Computed values

Formula & System & Method & Remark & Result \\
\hline
atomic oxygen incorporated interstitially just below the Al-terminated (100) facet of RuAl & 1.4 O atoms/nm², most stable site up to 2.15 Å deep & rev-vdW-DF2 & - & O vibrational frequency (lowest of three modes, frozen lattice) 411 cm^-1; O local vibrational mode (LVM) frequency, middle of three, host frozen 414 cm^-1; highest of the three vibrational frequencies of O (host atoms fixed) 525 cm^-1 \\
interstitial O in the subsurface of Al/Sc-terminated Al3Sc(111) & the most weakly bound atom of an adsorbed layer of 4.6 O atoms/nm² (4 per cell), with the others left on the surface, most stable site 2.15 to 4.3 Å deep & rev-vdW-DF2 & - & O vibrational frequency (lowest of three modes, frozen lattice) 374 cm^-1; O local vibrational mode (LVM) frequency, middle of three, host frozen 463 cm^-1; highest of the three vibrational frequencies of O (host atoms fixed) 474 cm^-1 \\
subsurface interstitial O under the Si-terminated IrSi(011) surface & axes b < a < c, the most weakly bound atom of an adsorbed layer of 5.1 O atoms/nm² (4 per cell), with the others left on the surface, most stable site up to 2.15 Å deep & rev-vdW-DF2 & the layer reconstructs the surface, and other reconstructions may be lower; a whole plane shifted sideways, so it may depend on the slab's size; metastable, as a structure with another adatom moved lies lower & O vibrational frequency (lowest of three modes, frozen lattice) 242 cm^-1; O local vibrational mode (LVM) frequency, middle of three, host frozen 392 cm^-1; highest of the three vibrational frequencies of O (host atoms fixed) 635 cm^-1 \\
the transition state for diffusion of O into the Nb(110) surface & 1.6 O atoms/nm², between its most stable site on the surface and that up to 2.15 Å deep & rev-vdW-DF2 & - & vibrational wavenumber of O in the frozen host (lower of two modes normal to the path) 387 cm^-1; higher of the two O vibrational frequencies perpendicular to the path (host atoms fixed) 522 cm^-1 \\
an extra O atom in amorphous Ru72B28 & in one cell, at the most stable site, with nearby atoms B 1.40, B 1.44, Ru 2.03 Å away & r²SCAN & a learned potential made the glass & O vibrational frequency (frozen host, lowest of three modes) 223 cm^-1; vibrational wavenumber of O in the frozen host (intermediate of three modes) 616 cm^-1; highest of the three O vibrational frequencies with host atoms fixed 808 cm^-1 \\
interstitial O in the subsurface of Al/Rh-terminated RhAl(110) & the most weakly bound atom of an adsorbed layer of 5.3 O atoms/nm² (4 per cell), with the others left on the surface, most stable site 2.15 to 4.3 Å deep & rev-vdW-DF2 & - & O vibrational frequency (lowest of three modes, frozen lattice) 353 cm^-1; O local vibrational mode (LVM) frequency, middle of three, host frozen 535 cm^-1; highest of the three vibrational frequencies of O (host atoms fixed) 563 cm^-1 \\
an extra O atom in amorphous Ta36Si14N50 & in one cell, at the highest saddle of the easiest endless path, with nearby atoms Si 1.80, Si 1.86, Ta 2.11, Ta 2.17 Å away & r²SCAN & a learned potential made the glass; no mode is imaginary here, as the unstable one also moves the host & O vibrational frequency (frozen host, lowest of three modes) 323 cm^-1; vibrational wavenumber of O in the frozen host (intermediate of three modes) 524 cm^-1; highest of the three O vibrational frequencies with host atoms fixed 537 cm^-1 \\
atomic O on the Si-terminated CoSi2(111) surface & 2.0 O atoms/nm², most stable site & rev-vdW-DF2 & - & O vibrational frequency (lowest of three modes, frozen lattice) 177 cm^-1; O local vibrational mode (LVM) frequency, middle of three, host frozen 353 cm^-1; highest of the three vibrational frequencies of O (host atoms fixed) 708 cm^-1 \\
atomic O on the Cu(111) surface & the most weakly bound atom of an adsorbed layer of 15.8 O atoms/nm² (8 per cell), with the others left on the surface, most stable site & rev-vdW-DF2 & magnetic, but relaxed without spin; metastable, as a structure with a displaced host atom lies over 1 eV lower & O vibrational frequency (lowest of three modes, frozen lattice) 409 cm^-1; O local vibrational mode (LVM) frequency, middle of three, host frozen 414 cm^-1; highest of the three vibrational frequencies of O (host atoms fixed) 421 cm^-1 \\
one oxygen atom introduced into the amorphous Ti37Al27C36 structure & in one cell, at the most stable site, with nearby atoms Al 1.78, Al 1.79, Ti 1.99 Å away & r²SCAN & a learned potential made the glass & O vibrational frequency (frozen host, lowest of three modes) 172 cm^-1; vibrational wavenumber of O in the frozen host (intermediate of three modes) 569 cm^-1; highest of the three O vibrational frequencies with host atoms fixed 616 cm^-1 \\
one oxygen atom introduced into the amorphous Ru70Ta30 structure & in one cell, at the most stable site, with nearby atoms Ta 2.06, Ta 2.07, Ta 2.13, Ru 2.14, Ru 2.23 Å away & r²SCAN & a learned potential made the glass & O vibrational frequency (frozen host, lowest of three modes) 326 cm^-1; vibrational wavenumber of O in the frozen host (intermediate of three modes) 475 cm^-1; highest of the three O vibrational frequencies with host atoms fixed 505 cm^-1 \\
one oxygen atom introduced into the amorphous Ta4N5 structure & in one cell, at the most stable site, with nearby atoms Ta 2.09, Ta 2.10, Ta 2.19 Å away & r²SCAN & a learned potential made the glass & O vibrational frequency (frozen host, lowest of three modes) 296 cm^-1; vibrational wavenumber of O in the frozen host (intermediate of three modes) 471 cm^-1; highest of the three O vibrational frequencies with host atoms fixed 501 cm^-1 \\
atomic O on the Si-terminated tetragonal MoSi2(112) surface & the most weakly bound atom of an adsorbed layer of 4.8 O atoms/nm² (4 per cell), with the others left on the surface, most stable site & rev-vdW-DF2 & - & O vibrational frequency (lowest of three modes, frozen lattice) 306 cm^-1; O local vibrational mode (LVM) frequency, middle of three, host frozen 454 cm^-1; highest of the three vibrational frequencies of O (host atoms fixed) 605 cm^-1 \\
interstitial O in the subsurface of Si-terminated tetragonal WSi2(112) & 1.2 O atoms/nm², most stable site 2.15 to 4.3 Å deep & rev-vdW-DF2 & - & O vibrational frequency (lowest of three modes, frozen lattice) 441 cm^-1; O local vibrational mode (LVM) frequency, middle of three, host frozen 443 cm^-1; highest of the three vibrational frequencies of O (host atoms fixed) 606 cm^-1 \\
subsurface O interstitial in Ru(10-10) & 1.4 O atoms/nm², most stable site up to 2.15 Å deep & rev-vdW-DF2 & - & O vibrational frequency (lowest of three modes, frozen lattice) 474 cm^-1; O local vibrational mode (LVM) frequency, middle of three, host frozen 513 cm^-1; highest of the three vibrational frequencies of O (host atoms fixed) 614 cm^-1 \\
transition state for O diffusion into Pd(100) & 1.6 O atoms/nm², between its most stable site on the surface and that up to 2.15 Å deep & rev-vdW-DF2 & - & vibrational wavenumber of O in the frozen host (lower of two modes normal to the path) 350 cm^-1; higher of the two O vibrational frequencies perpendicular to the path (host atoms fixed) 543 cm^-1 \\
interstitial O in the subsurface of Al/Ni-terminated NiAl(110) & the most weakly bound atom of an adsorbed layer of 10.0 O atoms/nm² (7 per cell), with the others left on the surface, most stable site up to 2.15 Å deep & rev-vdW-DF2 & - & O vibrational frequency (lowest of three modes, frozen lattice) 224 cm^-1; O local vibrational mode (LVM) frequency, middle of three, host frozen 302 cm^-1; highest of the three vibrational frequencies of O (host atoms fixed) 616 cm^-1 \\
subsurface interstitial O under the Si-terminated NiSi2(111) surface & the most weakly bound atom of an adsorbed layer of 5.9 O atoms/nm² (3 per cell), with the others left on the surface, most stable site 2.58 to 5.16 Å deep & rev-vdW-DF2 & the layer reconstructs the surface, and other reconstructions may be lower & O vibrational frequency (lowest of three modes, frozen lattice) 189 cm^-1; O local vibrational mode (LVM) frequency, middle of three, host frozen 599 cm^-1; highest of the three vibrational frequencies of O (host atoms fixed) 727 cm^-1 \\
one oxygen atom introduced into the amorphous W4N structure & in one cell, at the most stable site, with nearby atoms W 2.05, W 2.06, W 2.10, W 2.16 Å away & r²SCAN & a learned potential made the glass & O vibrational frequency (frozen host, lowest of three modes) 351 cm^-1; vibrational wavenumber of O in the frozen host (intermediate of three modes) 469 cm^-1; highest of the three O vibrational frequencies with host atoms fixed 649 cm^-1 \\
subsurface O interstitial in Rh(110) & 1.6 O atoms/nm², most stable site up to 2.15 Å deep & rev-vdW-DF2 & - & O vibrational frequency (lowest of three modes, frozen lattice) 493 cm^-1; O local vibrational mode (LVM) frequency, middle of three, host frozen 503 cm^-1; highest of the three vibrational frequencies of O (host atoms fixed) 542 cm^-1 \\
one oxygen atom introduced into the amorphous Ti35Al15N50 structure & in one cell, at the most stable site, with nearby atoms Al 1.81, Ti 1.96, Ti 2.22, Ti 2.31 Å away & r²SCAN & a learned potential made the glass & O vibrational frequency (frozen host, lowest of three modes) 272 cm^-1; vibrational wavenumber of O in the frozen host (intermediate of three modes) 520 cm^-1; highest of the three O vibrational frequencies with host atoms fixed 567 cm^-1 \\
atomic O on the Al-terminated θ-CuAl2(001) surface & 1.4 O atoms/nm², most stable site & rev-vdW-DF2 & - & O vibrational frequency (lowest of three modes, frozen lattice) 331 cm^-1; O local vibrational mode (LVM) frequency, middle of three, host frozen 424 cm^-1; highest of the three vibrational frequencies of O (host atoms fixed) 464 cm^-1 \\
one oxygen atom introduced into the amorphous Ta50C25N25 structure & in one cell, at the most stable site, with nearby atoms Ta 2.06, Ta 2.07, Ta 2.20, Ta 2.29 Å away & r²SCAN & a learned potential made the glass & O vibrational frequency (frozen host, lowest of three modes) 414 cm^-1; vibrational wavenumber of O in the frozen host (intermediate of three modes) 487 cm^-1; highest of the three O vibrational frequencies with host atoms fixed 548 cm^-1 \\
atomic oxygen incorporated interstitially just below the Si-terminated (110) facet of Mo3Si & the most weakly bound atom of an adsorbed layer of 4.4 O atoms/nm² (3 per cell), with the others left on the surface, most stable site up to 2.15 Å deep & rev-vdW-DF2 & a host atom moved far off its site & O vibrational frequency (lowest of three modes, frozen lattice) 219 cm^-1; O local vibrational mode (LVM) frequency, middle of three, host frozen 315 cm^-1; highest of the three vibrational frequencies of O (host atoms fixed) 585 cm^-1 \\
one oxygen atom introduced into the amorphous Ti35Si22N43 structure & in one cell, at the highest saddle of the easiest endless path, with nearby atoms Si 1.70, Ti 1.98, Ti 2.09 Å away & r²SCAN & a learned potential made the glass; no mode is imaginary here, as the unstable one also moves the host & O vibrational frequency (frozen host, lowest of three modes) 146 cm^-1; vibrational wavenumber of O in the frozen host (intermediate of three modes) 353 cm^-1; highest of the three O vibrational frequencies with host atoms fixed 673 cm^-1 \\
subsurface interstitial O under the Ru/Si-terminated CsCl-type RuSi(110) surface & 1.4 O atoms/nm², most stable site up to 2.15 Å deep & rev-vdW-DF2 & - & O vibrational frequency (lowest of three modes, frozen lattice) 405 cm^-1; O local vibrational mode (LVM) frequency, middle of three, host frozen 431 cm^-1; highest of the three vibrational frequencies of O (host atoms fixed) 540 cm^-1 \\
one oxygen atom introduced into the amorphous Ir45Ta55 structure & in one cell, at the highest saddle of the easiest endless path, with nearby atoms Ta 1.96, Ta 2.00, Ta 2.01, Ir 2.19 Å away & r²SCAN & a learned potential made the glass; no mode is imaginary here, as the unstable one also moves the host & O vibrational frequency (frozen host, lowest of three modes) 210 cm^-1; vibrational wavenumber of O in the frozen host (intermediate of three modes) 590 cm^-1; highest of the three O vibrational frequencies with host atoms fixed 633 cm^-1 \\
transition state for O diffusion into Ir(111) & the most weakly bound atom of an adsorbed layer of 10.3 O atoms/nm² (6 per cell), with the others left on the surface, between its most stable site on the surface and that up to 2.15 Å deep & rev-vdW-DF2 & the saddle leads to a state with a displaced host atom & vibrational wavenumber of O in the frozen host (lower of two modes normal to the path) 499 cm^-1; higher of the two O vibrational frequencies perpendicular to the path (host atoms fixed) 633 cm^-1 \\
the transition state for diffusion of O into the Co/Si-terminated CoSi(100) surface & 1.3 O atoms/nm², between its most stable site up to 2.15 Å deep and that 2.15 to 4.3 Å deep & rev-vdW-DF2 & - & vibrational wavenumber of O in the frozen host (lower of two modes normal to the path) 335 cm^-1; higher of the two O vibrational frequencies perpendicular to the path (host atoms fixed) 720 cm^-1 \\